DFT results

According to r2SCAN+rVV10, Ag1 Br6 Fr2 Lu1 (space group Fm-3m) has a highest NQR line (Br) of 57.9 MHz.